Calculated properties

formula & system & method & remark & impurity segregation energy at the most favourable site with respect to a substitutional lattice site in bulk IrAl (negative = exothermic) [eV] \\
\hline
S on the Al site at the coincidence interface between IrAl(110) and O-terminated α-quartz SiO$_2$(0001) & solute coverage 1 atom per 1.27 nm², 10:6 coincidence cell, 0° rotation, SiO$_2$ strained 1.4% and -0.6% & r2SCAN & not checked against measurements; an idealized interface, with no sites tried inside the SiO2; the partner has distorted; the host has moments that may be an artifact; the solute relaxes over 1 Å off that site & -3.15 \\